Calculated properties

polar orthorhombic (Pca21) ZrO2 with Ca on 3.12% of the cation sites and compensating vacancies on 1.56% of the O sites (clamped to the polar phase's (111) plane at -2% biaxial strain, in its own lowest orientation, one quasi-random Zr31CaO63 cell) was studied in r2SCAN+rVV10, where its Ca effective coordination number equals 6.0, its d_mean(Ca), bond length equals 2.286 Å, its Zr effective coordination number equals 6.7, its d_mean(Zr), bond length equals 2.130 Å, its O effective coordination number equals 3.4 and its d_mean(O), bond length equals 2.131 Å.
Ca:HfO2 in the antipolar Pbca phase, 3.12 cation% Ca, with compensating V_O on 1.56% of O sites (in-plane lattice fixed to the polar phase's (111) plane at 0% biaxial strain, most stable orientation of this phase, one Hf31CaO63 special quasirandom structure) was studied in r2SCAN+rVV10, where its Ca effective coordination number equals 6.0, its d_mean(Ca), bond length equals 2.302 Å, its Hf effective coordination number equals 6.7, its d_mean(Hf), bond length equals 2.132 Å, its O effective coordination number equals 3.4 and its d_mean(O), bond length equals 2.133 Å.